compound & space group & case & method & result \\
\hline
Ca4Nb2O9 & P63/m & - & HSE06 & computed E$_{g}$ 5.68 eV \\
rhombohedral Ti-Co-Ag compound Ti$_{3}$Co$_{4}$Ag & R$\bar{3}$m, #166 & on the lattice of Ti3Co4Cu & PBEsol & average DOS within approximately ±0.2 eV of the Fermi level 0.758 states/eV per atom; Voigt–Reuss–Hill shear modulus 56.00 GPa; E$_{VRH}$ 156.1 GPa; C11 360.6 GPa; C12 207.9 GPa; C13 180.2 GPa \\